Calculated properties

Calculations on Ta2NbV3Ge4 [Amm2] with PET-OMAD-S (machine-learned potential) yield a highest Gamma-point phonon wavenumber of the calculated cell of 310.6 cm-1 and a mixing enthalpy with respect to P4/mbm TaNb₂Ge₂ and P4/mbm TaV₂Ge₂ of 11.85 meV per atom.
Calculations on Pt substituting for Ni in Co2Ni2Cu3 [R-3m] (12.5% Pt) with PBEsol yield a density of states within about 0.4 eV of the Fermi energy of 0.915 states/eV per atom, a degree of spin polarisation around EF of -56.33 %, a net spin magnetization integrated over the cell of 17.38 μB and a largest atomic spin magnetic moment of 1.714 μB.
With vdW-DF3-opt1, we obtain for Si on the As site (next to 2 Al and 2 In) in In₂AlAs₃ [C222₁] (1 in every 12 substituted) (remark: doubtful: it includes the strain energy of another functional's geometry) a substitution energy E_sub of 1.66 eV.
Calculations on a neutral Zr vacancy (3-fold site) in Zr4CuN2 [P21/m] (28-atom cell, from the pure elements) with N12 (remark: doubtful: it includes the strain energy of another functional's geometry) yield an E_f of 4.04 eV.
With PBEsol, we obtain for D019 Ti₃Sn (101̄1) (slab thickness = 6.9 Å) a density of states within about 0.2 eV of the Fermi energy of 1.460 states/eV per atom.
With HSE06+D3, we obtain for an isolated sheet of Zr₂TiS₃Se₃ [Cm] (1L) a theoretical E_gap of 0.98 eV.
With r2SCAN, we obtain for O on the F site in NaRhF₆ [Fm3̄m] (with 16.7% oxygen) a unit-cell edge length a of 8.295 Å, an avg. dopant–NN distance of 1.758 Å and a relative change in mean atomic volume of 1.671 %.
With HSE06, we obtain for neutral Nb on the Hf site (site 2 of 2) in Hf₅NbN₆ [R32] (vs. pure elements, 48 atoms/cell) (remark: doubtful: it includes the strain energy of another functional's geometry) an E_f of 1.32 eV.
With r2SCAN+rVV10, we obtain for Zn substituting for Mg (10-fold site) in Mg4AuSn [R-3m] (1 in 16) a substitution energy E_sub of 0.50 eV.
With r2SCAN, we obtain for Lu substituting for Sc in Sc2PtPd [P4/mmm] (1 in 16) a density of states within about 0.4 eV of the Fermi energy of 0.595 states/eV per atom.
Calculations on Sb substituting for Sn (next to 3 Ge and 1 Sn) in Sn3Ge5Si4 [Cm] (1 in 9) with HSE06 (remark: doubtful) yield a substitution energy E_sub of 0.54 eV.
Calculations on a neutral Ge vacancy (site 2 of 2) in Mg₂Ge (magnesium germanide) [P31m] (27-atom supercell) with WC yield a density of states within about 0.4 eV of the Fermi energy of 0.276 states/eV per atom.
With r2SCAN, we obtain for a (110) film of MgZr2Pt (about 12 Å thick, with Cd for the outermost Mg) a density of states within about 0.2 eV of the Fermi energy of 0.634 states/eV per atom.
With LDA, we obtain for Ag on the Cu site in MoNiCuAl [P4mm] (with 12.5% silver) a density of states within about 0.4 eV of the Fermi energy of 0.560 states/eV per atom.
With PBEsol, we obtain for HgAlSCl (112̄0) [P3m1] (slab thickness = 5.4 Å) a surface energy σ of 0.18 J/m^2.
With GAM, we obtain for TiNbCo₅Al [P4/mmm] a density of states within about 0.4 eV of the Fermi energy of 0.630 states/eV per atom, a degree of spin polarisation around EF of -40.05 % and a largest atomic spin magnetic moment of 1.005 μB.
Calculations on Hf₂Au₈Zn (001) [Immm] (slab thickness = 19.0 Å) with PBEsol yield a surface energy σ of 1.60 J/m^2.
With r2SCAN, we obtain for Rh₂AgGa₂ [P4/mbm] an E_f of -0.49 eV/atom.
With PBEsol, we obtain for a neutral Na vacancy in CsNa₂Bi [R3̄m] (32-atom supercell) (remark: doubtful: the moment doesn't fit the electron count, so bands are partly filled on this k-mesh) a net spin magnetization integrated over the cell of 0.559 μB and a largest atomic spin magnetic moment of 0.104 μB.
Calculations on Co₃Ga₂ (110) [P4/mmm] (slab thickness = 5.9 Å) with HSE06 (remark: doubtful: the cells may be in different spin or electronic states, so their differences needn't come from the stated change) yield an E_vac − EF of 4.34 eV.
Calculations on the (10-10) surface of LaPdAg2In4 [R-3m] (4.0 Å film) with AM05 yield an E_vac − EF of 3.54 eV.
Calculations on a neutral In vacancy in BaAuZnIn [R3m] (vs. pure elements, 32 atoms/cell) with SevenNet-l3i5 (machine-learned potential) yield an E_f of 0.69 eV.
With r2SCAN, we obtain for Si on the P site in BaNbP₂O₈ [P3̄m1] (with 25% silicon) a unit-cell edge length a of 5.254 Å, a lattice parameter c of 7.456 Å, an avg. dopant–NN distance (4 neighbors) of 1.615 Å and a relative change in mean atomic volume of 0.573 %.
With PBEsol, we obtain for Zn on the Pt site in C15 PuPt₂ (1 in every 16 substituted) a density of states within about 0.4 eV of the Fermi energy of 2.129 states/eV per atom, a degree of spin polarisation around EF of 82.92 %, a net spin magnetization integrated over the cell of 42.25 μB and a largest atomic spin magnetic moment of 5.029 μB.
Calculations on LaB₇C [P6̄m2] with r2SCAN yield an atomic volume of 14.7 Å³/atom.
With PBEsol, we obtain for the (110) surface of CoPtCu2 [P4mm] (7.5 Å film) a net magnetization of 0.51 μB per atom.
Calculations on Co₃Ni [P6₃/mmc] with vdW-DF-cx yield a net magnetization of 1.35 μB per atom.
Calculations on MgZnTe₂ (100) [Pna2₁] (slab thickness = 11.4 Å) with r2SCAN yield a CBM depth below vacuum of 3.12 eV.
With r2SCAN, we obtain for Ti₅Si (100) [Cmmm] (slab thickness = 7.8 Å) a surface energy σ of 1.83 J/m^2.
With r2SCAN, we obtain for ScHfAu₄ (110) [P4/mmm] (slab thickness = 5.0 Å) a theoretical E_gap of 0.00 eV.
With HISS, we obtain for Hf₂N₂Se (112̄0) [P6₃/mmc] (slab thickness = 7.2 Å) a CBM depth below vacuum of 4.09 eV.
Calculations on the (10-10) surface of Pd6InBi2 [P-62m] (13.0 Å film) with PBEsol yield a surface energy σ of 1.07 J/m^2.